| Compound | Symmetry | Case | Functional | Remark | Result |
|---|---|---|---|---|---|
| SrGe₂I₆ | C2/m, #12 | (001) in-plane biaxial strain of +2% | r2SCAN+rVV10 | - | maximum distance from I to its first-shell neighbors 3.285 Å; ε⊥ (normal to the (001) plane) -1.834 % |
| periodobenzene | P2₁/c, #14 | (001) in-plane biaxial strain of -0.75% | HSE06+D3 | - | maximum distance from I to its first-shell neighbors 2.092 Å |
| TiBrI₂ | Ama2, #40 | - | r2SCAN+D3(BJ) | - | maximum distance from I to its first-shell neighbors 2.790 Å |
| C₅H₃I₂N | Fmm2, #42 | under an applied pressure of 3 GPa | HSE06+D3 | - | maximum distance from I to its first-shell neighbors 2.086 Å; volume change -18.47 % |
| Zr₂I₄BrCl | Pm, #6 | under an applied pressure of 1.5 GPa | r2SCAN+D3(BJ) | - | maximum distance from I to its first-shell neighbors 2.918 Å; volume change -8.891 % |
| C₁₄H₁₂F₁₂I₂N₂ | P1̄, #2 | under an applied pressure of 6 GPa | r2SCAN+D3(BJ) | - | maximum distance from I to its first-shell neighbors 2.148 Å; volume change -21.35 % |
| C3H9ISn | P21/m | at 3 GPa | r2SCAN+D3(BJ) | doubtful | maximum distance from I to its first-shell neighbors 3.150 Å |
| GeH2ClI | Pna21 | at 6 GPa | HSE06+D3 | - | maximum distance from I to its first-shell neighbors 2.513 Å; volume change -32.95 % |
| bismuth selenide iodide | P2₁/m, #11 | (100) in-plane biaxial strain of +0.5% | r2SCAN+D3(BJ) | - | maximum distance from I to its first-shell neighbors 3.334 Å; ε⊥ (normal to the (100) plane) -0.672 % |
| Bi₂InS₄I | C2/m, #12 | (001) in-plane biaxial strain of +1.5% | r2SCAN | - | maximum distance from I to its first-shell neighbors 4.288 Å; ε⊥ (normal to the (001) plane) -0.946 % |
| NaAgI6 | P-1 | +0.75% biaxial strain in the (001) plane | HSE06 | - | maximum distance from I to its first-shell neighbors 2.720 Å; ε⊥ (normal to the (001) plane) -0.912 % |
| PbSbSe2I | C2/m | at 6 GPa | HSE06 | - | maximum distance from I to its first-shell neighbors 3.100 Å; volume change -14.31 % |
| KSbI4 | C2/m | -0.75% biaxial strain in the (100) plane | HSE06+D3 | - | maximum distance from I to its first-shell neighbors 3.057 Å; ε⊥ (normal to the (100) plane) 0.655 % |
| K₂TiBr₄I₂ | C2/m, #12 | under an applied pressure of 1.5 GPa | HSE06 | - | maximum distance from I to its first-shell neighbors 2.747 Å; volume change -11.18 % |
| C₅H₅ClIAs | P2₁/m, #11 | under an applied pressure of 3 GPa | r2SCAN+D3(BJ) | - | maximum distance from I to its first-shell neighbors 1.650 Å; volume change -19.95 % |
| C₄H₇I₂NS₂ | Cc, #9 | under an applied pressure of 2.5 GPa | r2SCAN+D3(BJ) | - | maximum distance from I to its first-shell neighbors 3.117 Å; volume change -13.04 % |
| B₂Br₃I₃ | Pm, #6 | under an applied pressure of 2 GPa | HSE06+D3 | - | maximum distance from I to its first-shell neighbors 2.103 Å; volume change -22.58 % |
| YbI2 | Pnnm | - | HSE06 | - | maximum distance from I to its first-shell neighbors 3.149 Å |
| TaNbI₆Br₂ | C2, #5 | +1.5% strain applied along the [010] axis | HSE06+D3 | - | maximum distance from I to its first-shell neighbors 2.936 Å; avg. transverse strain εT -0.179 % |
| CI3F3Si | C2/m | at 1.5 GPa | HSE06+D3 | - | maximum distance from I to its first-shell neighbors 2.399 Å; volume change -17.81 % |